First-principles data

According to DFT (r2SCAN), CuCdScS3 (R3m) has a volume of 20.4 Å³ per atom. At the DFT (PBEsol) level, PrNiAs2 (P4/nmm, #129) shows a volume of 19.2 Å³ per atom. According to r²SCANh, Ag12Hg6Ge5RuS24 (P1, #1) has a volume of 23.1 Å³ per atom. At the DFT (r2SCAN) level, Ni21Sn2B20 (I4/mmm) shows a volume of 8.7 Å³ per atom.